DFT results

At the DFT (r2SCAN) level, a neutral V_Mo center in MoReS2Te2 (#44) (periodic cell with 24 atoms) shows a mean radial displacement of the defect's first coordination shell (positive outward) of -0.079 Å and a maximum atomic displacement in the host lattice of 0.288 Å.
According to DFT (r2SCAN), neutral Ti on the K site (site 1 of 2) in trigonal K3 O9 Ta2 Ti1 (P-3m1) (calculated in a cell of 30 atoms) has a mean radial displacement of the defect's first coordination shell (positive outward) of -0.070 Å and a maximum atomic displacement in the host lattice of 0.798 Å.